Formula; Symmetry; Case; Theory; Remark; Result
AcHgO6I; P312; neutral F interstitial, 27-atom cell; B1WC; doubtful; "cell spin magnetic moment 0.248 Bohr magnetons; maximum local spin moment 0.033 Bohr magnetons"
monoclinic RbKAuSb; P21/m, #11; calcium dopant on a rubidium site, on 1 of 8 sublattice sites; SCAN+rVV10; doubtful; "cell spin magnetic moment 0.002 Bohr magnetons; maximum local spin moment 0.000 Bohr magnetons"
Sr2SnO4; Cmce; Ga substituting for Sn, 1 in 4; r2SCAN+rVV10; -; "cell spin magnetic moment 1 Bohr magnetons; maximum local spin moment 0.216 Bohr magnetons"
Heusler FeCo2Ge; Fm-3m; Ti substituting for Ge, 1 in 8; r2SCAN; -; "cell spin magnetic moment 47.91 Bohr magnetons; maximum local spin moment 3.155 Bohr magnetons"
trigonal ordered WSe0.75Te1.25; P3m1, #156; arsenic dopant on a tellurium site (site 3 of 5), on 1 of 15 sublattice sites; r2SCAN; doubtful; "cell spin magnetic moment 0.251 Bohr magnetons; maximum local spin moment 0.054 Bohr magnetons"
tetragonal BaWO4; -; cesium dopant on a barium site, on 1 of 4 sublattice sites; EV93; -; "cell spin magnetic moment 0.998 Bohr magnetons; maximum local spin moment 0.099 Bohr magnetons"
orthorhombic MnGeN2; -; antimony dopant on a germanium site, on 1 of 8 sublattice sites; r2SCAN; -; "cell spin magnetic moment 0.998 Bohr magnetons; maximum local spin moment 4.079 Bohr magnetons"
monoclinic BaRuO4F; C2/m, #12; neutral fluorine-site vacancy, 28-atom supercell; r2SCAN; -; "cell spin magnetic moment 5 Bohr magnetons; maximum local spin moment 0.564 Bohr magnetons"
2H-BaNiO3; P63/mmc, #194; molybdenum dopant on a nickel site, 25% Mo substitution; PBEsol; -; "cell spin magnetic moment 2 Bohr magnetons; maximum local spin moment 1.354 Bohr magnetons"
rhombohedral CsSrBr3; R-3, #148; neutral bromine-site vacancy, 30-atom supercell; r2SCAN; -; "cell spin magnetic moment 1 Bohr magnetons; maximum local spin moment 0.039 Bohr magnetons"
LN-type ZnSnO3; -; tungsten dopant on a zinc site, on 1 of 8 sublattice sites; r2SCAN; doubtful: the moment doesn't fit the electron count, so bands are partly filled on this k-mesh; "cell spin magnetic moment 3.006 Bohr magnetons; maximum local spin moment 1.616 Bohr magnetons"
beta-V2O5; -; aluminum dopant on a vanadium site (4-fold site), on 1 of 8 sublattice sites; LDA+U; doubtful: the moment doesn't fit the electron count, so bands are partly filled on this k-mesh; "cell spin magnetic moment 0.800 Bohr magnetons; maximum local spin moment 0.632 Bohr magnetons"
6H-ZnS; -; neutral zinc-site vacancy (site 2 of 3), 36-atom supercell; PBEsol; doubtful; "cell spin magnetic moment 0.127 Bohr magnetons; maximum local spin moment 0.022 Bohr magnetons"
Mg4Zn3O7; R-3m; Au substituting for Zn (site 2 of 2), 11.1% Au; r2SCAN+D4; -; "cell spin magnetic moment 1 Bohr magnetons; maximum local spin moment 0.469 Bohr magnetons"
monoclinic TaTe4; C2/c, #15; cobalt dopant on a tantalum site, on 1 of 6 sublattice sites; LDA; doubtful: the moment doesn't fit the electron count, so bands are partly filled on this k-mesh; "cell spin magnetic moment 2.855 Bohr magnetons; maximum local spin moment 1.665 Bohr magnetons"
tetragonal Rb2MnCl5Br; I4mm, #107; neutral chlorine-on-bromine antisite, 36-atom supercell; SCAN+rVV10; -; "cell spin magnetic moment 12 Bohr magnetons; maximum local spin moment 3.000 Bohr magnetons"
cubic antiperovskite Na3TeH; -; neutral hydrogen-site vacancy, 40-atom supercell; PBEsol; -; "cell spin magnetic moment 1 Bohr magnetons; maximum local spin moment 0.018 Bohr magnetons"
rhombohedral Mg2ZrSnO6; R3, #146; neutral magnesium-site vacancy (site 2 of 2), 40-atom supercell; PBEsol; -; "cell spin magnetic moment 2 Bohr magnetons; maximum local spin moment 0.248 Bohr magnetons"
monoclinic ordered CdS0.2Te0.8; Cm, #8; neutral cadmium-site vacancy (site 3 of 5), 30-atom supercell; PBEsol; doubtful; "cell spin magnetic moment 0.113 Bohr magnetons; maximum local spin moment 0.019 Bohr magnetons"
orthorhombic Hf2ZrN4; Cmcm, #63; neutral nitrogen-site vacancy (next to 3 Hf and 2 Zr), 42-atom supercell; HSE06; doubtful; "cell spin magnetic moment 0.000 Bohr magnetons; maximum local spin moment 0.000 Bohr magnetons"
orthorhombic MgZn2S3; Pmn21, #31; phosphorus dopant on a sulfur site (next to 1 Mg and 3 Zn), on 1 of 12 sublattice sites; r2SCAN; doubtful: the moment doesn't fit the electron count, so bands are partly filled on this k-mesh; "cell spin magnetic moment 0.778 Bohr magnetons; maximum local spin moment 0.265 Bohr magnetons"
orthorhombic InAl6N7; Imm2, #44; magnesium dopant on an aluminum site (site 2 of 3), 8.33% Mg substitution; r2SCAN; -; "cell spin magnetic moment 1 Bohr magnetons; maximum local spin moment 0.228 Bohr magnetons"
monoclinic Ba2V3O9; P21, #4; bromine dopant on a vanadium site (site 2 of 3), on 1 of 6 sublattice sites; r2SCAN+D3(BJ)-ATM; -; "cell spin magnetic moment 2 Bohr magnetons; maximum local spin moment 0.837 Bohr magnetons"
monoclinic BaAl4O7; C2/c, #15; neutral aluminum-site vacancy (site 2 of 2), 48-atom supercell; r2SCAN+D3(BJ); -; "cell spin magnetic moment 3 Bohr magnetons; maximum local spin moment 0.737 Bohr magnetons"
In3AlSe6; Cm; Zr substituting for In (4-fold site), 1 in 12; LDA; doubtful; "cell spin magnetic moment 0.233 Bohr magnetons; maximum local spin moment 0.063 Bohr magnetons"
orthorhombic K3H2F; Immm, #71; selenium dopant on a fluorine site, on 1 of 5 sublattice sites; PBEsol; -; "cell spin magnetic moment 1 Bohr magnetons; maximum local spin moment 0.476 Bohr magnetons"
monoclinic CaV2O6; C2/m, #12; rhenium dopant on a vanadium site, 25% Re substitution; LDA; doubtful: the moment doesn't fit the electron count, so bands are partly filled on this k-mesh; "cell spin magnetic moment 1.624 Bohr magnetons; maximum local spin moment 0.577 Bohr magnetons"
rhombohedral Ba2LaTaO6; R-3, #148; europium dopant on a lanthanum site, on 1 of 4 sublattice sites; PBEsol; -; "cell spin magnetic moment 6 Bohr magnetons; maximum local spin moment 5.943 Bohr magnetons"
TaO2F; Imma; neutral O vacancy (site 1 of 2), 32-atom cell; HSE06; doubtful; cell spin magnetic moment 1.997 Bohr magnetons
orthorhombic SiO2; Ibam, #72; iridium dopant on a silicon site (site 1 of 2), 16.7% Ir substitution; WC; -; "cell spin magnetic moment 1 Bohr magnetons; maximum local spin moment 0.388 Bohr magnetons"
tetragonal Li2HgBr4; I-42m, #121; neutral lithium-on-mercury antisite, 35-atom supercell; optB86b-vdW; -; "cell spin magnetic moment 0.997 Bohr magnetons; maximum local spin moment 0.116 Bohr magnetons"
trigonal ordered Ba0.5Sr0.5Al2O4; P-31m, #162; neutral aluminum self-interstitial, 42-atom supercell; r2SCAN+D3(BJ)-ATM; -; "cell spin magnetic moment 1 Bohr magnetons; maximum local spin moment 0.099 Bohr magnetons"